We ran PBE0@PBE on a 2D form of brucite (MgH₂O₂) (number of layers: 3) and found that its ionisation energy is 6.19 eV. We ran PBE+D4 on a (1 0 0)-oriented BaAl₂Te₄ surface (I422) (8.5 Å slab) and found that its ionisation energy is 5.46 eV.